Sr2PtCuIn4 (space group Amm2) by r²SCAN => L* 78, CIELAB a* -1, CIELAB b* 0.00, colour coordinate C* (CIELAB) 1
monoclinic Mg$_{6}$Ag$_{5}$Zn (space group P2/m, no. 10) by r²SCAN => Ag 4d partial density of states at the Fermi level per eV per Ag atom 0.023, Zn 3d partial density of states at the Fermi level per eV per Zn atom 0.003
Nb3Co3C (space group Fd-3m) by r²SCAN => N(E$_{F}$) 0.83 per eV per atom
monoclinic La$_{3}$Au$_{2}$O (space group C2/c, no. 15) by r²SCAN => E$_{f}$ -1.53 eV atom⁻¹
monoclinic Na$_{3}$LaI$_{6}$ (space group C2, no. 5) by r2SCAN+rVV10 => V$_{zz}$ at the La nucleus -0.92 ×10²¹ V/m², EFG asymmetry (La) 0.43, unsigned quadrupole coupling constant (QCC) of La 4.58 MHz, max. NQR freq. (La) 0.962 MHz
tetragonal ScZrPdZn (space group P4mm, no. 99) by r²SCAN => bulk modulus B$_{0}$ 111 GPa
rhombohedral Pr$_{6}$MoO$_{12}$ (space group R$\bar{3}$, no. 148) by r²SCAN => effective mass of conduction electrons within the a–b plane 19 m₀, m$_{e}$* along c 5.5 m₀
Sr5Mo2N7 (space group P-1) by r²SCAN => bandgap (r2SCAN, SOC not included) 1.42 eV
monoclinic Ca$_{3}$Ir$_{2}$As$_{4}$ (space group C2/m, no. 12) by r²SCAN => ρλ along the worst axis 114 ×10⁻¹⁶ Ω m²
C2H6MnO6S (space group Fddd) by r2SCAN+U+rVV10 => elastic shear modulus 18.2 GPa, Young's modulus (Y) 47.1 GPa, Poisson ratio 0.30, ρ$_{calc}$ 2.46 g cm⁻³, K 33.7 GPa, A^U 1.2
tetragonal Ti$_{2}$Sn (space group I4/mmm, no. 139) by r²SCAN => Ti 3d partial density of states at the Fermi level per eV per Ti atom 0.93, Sn 5s partial density of states at the Fermi level per eV per Sn atom 0.028, Sn 5p partial density of states at the Fermi level per eV per Sn atom 0.12
monoclinic Ba$_{2}$Fe$_{2}$As$_{2}$N (space group C2/m, no. 12) by r²SCAN => average QTAIM charge of Ba 1.33 e, average QTAIM charge of Fe 0.74 e, average QTAIM charge of As -1.31 e, average QTAIM charge of N -1.52 e